DFT results

1. In2Au2Sn (P-3m1): MACE-MPA-0 (machine-learned potential) shear modulus (Hill average) 6.88 GPa, Young's modulus (Hill average) 19.65 GPa, elastic constant C11 60.38 GPa, elastic constant C12 42.55 GPa, elastic constant C13 40.31 GPa, elastic constant C33 48.50 GPa
2. Sr2AlNbO6 (I4/m), neutral Al vacancy, 40-atom cell, from the pure elements: rMS-RPBEl (remark: doubtful: it includes the strain energy of another functional's geometry) defect formation energy 12.3 eV
3. rhombohedral PbZnTe₂ (R3m, rhombohedral), free-standing 2D crystal, 2 layers: HSE06+D3 calculated band gap 1.5 eV
4. vanadyl phosphate, neutral vanadium vacancy (Vac_{V}) in a sheet, 28-atom cell, from the pure elements: PBEsol defect formation energy 12.3 eV